hafnia (Pca2₁), nearest-neighbor Al(Hf)–V(O) pair, charge 0, spin 1/2, on the O site with 4 Hf at a mean 2.18 Å, about C1 symmetry, nucleus: Hf with 7 O at 2.06 to 2.25 Å, 3.75 Å from the atom with the most spin
functional: DFT-HSE06
remark: hardly checked against measurements for such a metal; the electron may be partly the host's own; the orbital term is left out, and may be large; the isotropic part lacks core polarization
¹⁷⁷Hf principal hyperfine coupling constant (smallest in magnitude): 13.8 MHz
¹⁷⁷Hf principal hyperfine coupling constant (middle by magnitude): 14.0 MHz
largest-magnitude principal value of the ¹⁷⁷Hf hyperfine tensor: 15.6 MHz

reaction Ni(CH2CHCH2)2* + H* → Ni(CH2CHCH2)* + CH3CHCH2* on Ni-terminated δ-Ni2Si(100) (axes b < a < c) precovered with 7.6 H per nm², simulation cell of 1.05 nm² in the surface plane
functional: rev-vdW-DF2
remark: this method missed its lab check on clean surfaces' barriers; the layer rearranges into a higher form than its reference, and a lower one may exist; it binds differently on the clean surface
ΔEa,app (covered − clean), with gas-phase reference states: 0.60 eV

gas-phase reaction Ir(OH)₃F₃ + H₂O → Ir(OH)₄F₂ + HF
functional: transition-state theory with Eckart tunneling on ωB97M-V//ωB97X-D3(BJ)
remark: this method missed its lab check on rates; strong spin-orbit coupling is left out
log10 P_rxn (per collision, T = 100 °C, high-pressure limit): -22.9
log10 P_rxn (per collision, T = 200 °C, high-pressure limit): -18.9
log10 P_rxn (per collision, T = 300 °C, high-pressure limit): -16.3
log10 P_rxn (per collision, T = 400 °C, high-pressure limit): -14.4

Ta2Si (I4/mcm), free-standing 1.16 nm thick (110) film, 11 atomic layers, both faces Ta-terminated and cut 0.75 Å above the next Si layer
functional: DFT-r2SCAN
DOS at EF: 0.701 states/(eV atom)

reaction Mo(CH2CHCH2)Cp(CO)2* + O* → Mo(cyclo[CCHCHCHCH])(CH2CHCH2)(CO)2* + OH* on Mo(111)
functional: r²SCAN+rVV10//rev-vdW-DF2
remark: this method puts whole depositions too far uphill
energy change of the surface reaction, each species adsorbed on its own: 0.50 eV

H atom in an interstitial position near the boundary between orthorhombic Hf₀.₅Zr₀.₅O₂(100) and amorphous Al₂O₃, site in a-Al₂O₃ at 3.6 Å from interface no. 1, bound to 1 O in the +1 state and to 2 Al in the -1 state
functional: DFT-HSE06
remark: one site in one model; shallow levels aren't counted; includes a wider rearrangement of the stack
most stable charge state for EF at the valence band maximum of orthorhombic Hf₀.₅Zr₀.₅O₂: 1 e
stable charge state with the Fermi level at the CBM of orthorhombic Hf₀.₅Zr₀.₅O₂: -1 e

ordered AlSb₀.₁₂₅As₀.₈₇₅ (F4̄3m), Pb(Al), ordered-alloy host, Wyckoff position 16e, coordinated by 4 As atoms (mean bond length 2.48 Å)
functional: DFT-HSE06
shortest Pb–As bond length, q = +1: 2.67 Å
Pb off-site displacement, q = +1: 0.05 Å
shortest Pb–As bond length, q = 0: 2.75 Å
Pb off-site displacement, q = 0: 0.03 Å
shortest Pb–As bond length, q = -1: 2.81 Å
Pb off-site displacement, q = -1: 0.38 Å

gaseous Ga(OEt)2, name: diethoxogallium
functional: G0W0@ωB97X-D3(BJ)//ωB97X-D3(BJ)
remark: not checked against measurements
binding energy of occupied level 13 counted down from the HOMO, degenerate levels counted once: 15.8 eV
binding energy of occupied level 14 counted down from the HOMO, degenerate levels counted once: 16.2 eV
binding energy of occupied level 15 counted down from the HOMO, degenerate levels counted once: 16.5 eV
binding energy of occupied level 16 counted down from the HOMO, degenerate levels counted once: 20.1 eV
binding energy of occupied level 17 counted down from the HOMO, degenerate levels counted once: 20.3 eV
binding energy of occupied level 18 counted down from the HOMO, degenerate levels counted once: 23.8 eV

w-aluminum nitride, nearest-neighbor Zr(Al)–Hᵢ pair, charge -1, spin 1/2, about Cs symmetry, nucleus: Al with 4 N at 1.85 to 1.91 Å, 3.06 Å from the atom with the most spin
functional: PBEsol on HSE06 geometries
remark: the isotropic part lacks core polarization
²⁷Al isotropic hyperfine coupling constant: 38.1 MHz
b(²⁷Al) = (A∥ − A_iso)/2: 0.45 MHz

surface-fluorinated monoclinic HfO₂(1̄11) (F coverage: 18.3 atoms/nm²), reaction Hf* + NH3(g) → Hf(NH3)* at a top Hf atom (originally bonded to 6 F; already out on the surface, 6.3 Å from its lattice site), with surface reconstruction, 1.31 nm² surface cell
functional: HSE06-D3(BJ)//r²SCAN+rVV10
remark: not checked against measurements; the surface has many rebuilt forms, and lower ones may exist; the surface is metastable, as it has a lower form
ΔE_rxn for the ligand-uptake step: -1.42 eV

a-SiOₓ with x = 1.75 and one extra Mo atom, charge q = +1, average of all cells
functional: r²SCAN+rVV10 on r²SCAN geometries
remark: not checked against measurements; the glass is a bond-switching model
ΔE‡ for 10 Å migration from the lowest-energy site: 1.19 eV

tetragonal SrTiO3 (I4/mcm), Os on Ti's site, charge +2, spin 1, about C1 symmetry, nucleus: Ti with 6 O at 1.88 to 2.01 Å, 3.94 Å from the atom with the most spin
functional: r²SCAN on HSE06 geometries
remark: not checked against measurements; some of the distortion may be the host's own
quadrupole coupling constant eQV_zz/h for titanium-47: 9.37 MHz